Simulation summary

r²SCAN predicts that CuRu₅V₄ (No. 123) has a magnetization M of 0.11 μ_B/atom. r²SCAN predicts that BiLaO₂Cl₂ (No. 99) has an average net Bader charge per La atom of 2.14 e, an average net Bader charge per Bi atom of 1.94 e, an average net Bader charge per O atom of -1.29 e and an average net Bader charge per Cl atom of -0.75 e. r2SCAN+rVV10 predicts that C12H8I4N2O2Ru (P-1) has a volume of 15.8 A^3/atom. r²SCAN predicts that AlGa₃Pd₂Sc₂ (No. 8) has a second-order elastic constant C11 of 200 GPa, a second-order elastic constant C12 of 73.8 GPa, a second-order elastic constant C13 of 75.4 GPa, a second-order elastic constant C22 of 198 GPa, a second-order elastic constant C23 of 104 GPa and a second-order elastic constant C33 of 155 GPa. r2SCAN+rVV10 shifted to the HSE06 gap predicts that BaCa2BiAs (P4mm) has an ordinary refractive index at 589 nm of 3.56 and a n (E ∥ c, λ = 589 nm) of 3.47. r²SCAN gives GaIrNb₂ (No. 47) a volume of 16.0 A^3/atom. r²SCAN gives CsBrF₄ (No. 71) a density-of-states mass of conduction electrons of 7.1 mₑ, an effective density of states for electrons at T = 300 K of 4.7e+20 cm^-3, a gap to the next-higher conduction band of 0.00 eV, an effective mass of holes of 4.3 mₑ, a hole density-of-states effective mass of 6.7 mₑ and an effective density of states for holes at T = 300 K of 4.3e+20 cm^-3. r²SCAN predicts that Ir₂HfScLa (No. 119) has an imaginary part of the interband dielectric function at 0.5 eV of 75, an imaginary part of the interband dielectric function at 0.75 eV of 41, an imaginary part of the interband dielectric function at 1 eV of 27, an imaginary part of the interband dielectric function at 1.25 eV of 23, an imaginary part of the interband dielectric function at 1.5 eV of 24 and an imaginary part of the interband dielectric function at 2 eV of 16. r2SCAN+U gives VGaNa₂F₈ (No. 65) a Weiss constant θ of -0.62 K. r²SCAN predicts that In₃Sr₈ (No. 2) has an average volume of strontium atoms by Bader partitioning of 27.6 Å^3 and an average volume of indium atoms by Bader partitioning of 76.3 Å^3. r²SCAN predicts that WCuO₄ (No. 2) has a volume of 14.2 A^3/atom. r²SCAN predicts that AuRhSr₂Ba₆ (No. 225) has an imaginary part of the interband dielectric function at 3 eV of 5.4 and an imaginary part of the interband dielectric function at 5 eV of 2.0.